Computed values

| Compound | Symmetry | Method | Result |
|---|---|---|---|
| Zr5FeBi3 | P-62m | r²SCAN | electrons per atom (filled shells, Zr 4d) 3.3; band centre from the Fermi level (filled shells, Zr 4d) -1.90 eV; electrons per atom (filled shells, Fe 3d) 6.7; band centre from the Fermi level (filled shells, Fe 3d) -2.28 eV; electrons per atom (filled shells, Bi 6s) 1.6; band centre from the Fermi level (filled shells, Bi 6s) -11.83 eV |
| K2LaPuS4 | P2/m | r2SCAN+rVV10 | electrons per atom (filled shells, Pu 5f) 5.3; band centre from the valence band top (filled shells, Pu 5f) -0.64 eV; electrons per atom (filled shells, S 3p) 4.8; band centre from the valence band top (filled shells, S 3p) -2.59 eV |
| CsCdScF6 | Imma | r²SCAN | electrons per atom (filled shells, F 2p) 5.7; band centre from the valence band top (filled shells, F 2p) -2.11 eV |
| Na2Ca3Si3O10 | C2/c | r²SCAN | electrons per atom (filled shells, Si 3p) 0.9; band centre from the valence band top (filled shells, Si 3p) -3.56 eV; electrons per atom (filled shells, O 2p) 5.2; band centre from the valence band top (filled shells, O 2p) -1.96 eV |